Computed values

an adlayer of CH3O on Al/Cu-terminated η2-CuAl(001) (axes b < c < a), 1.23 nm² cell
functional: RPBE//rev-vdW-DF2
remark: not checked against measurements; the surface itself rearranges; at best metastable in rev-vdW-DF2; may be far too high, as forms that rebuild the surface were set aside
ΔE$_f$ per adsorbate at θ = 8.1 nm⁻² (ref. CH$_4$(g), H$_2$O(g), H$_2$(g)): 0.63 eV